DFT results

| compound | space group | method | result |
|---|---|---|---|
| Sr$_6$Sb$_3$O$_2$ | I4/mmm, tetragonal | r2SCAN+rVV10 | imaginary part of the interband dielectric function at 3 eV 2.9; imaginary part of the interband dielectric function at 5 eV 9.2 |
| TlHgRuCl$_6$ | C2, monoclinic | r2SCAN+rVV10 | ΔE$_{hull}$ 47 meV atom⁻¹; cohesive energy of the solid 2.86 eV per atom; density 4.99 g cm⁻³; spin-orbit-corrected formation energy per atom -0.875 eV per atom |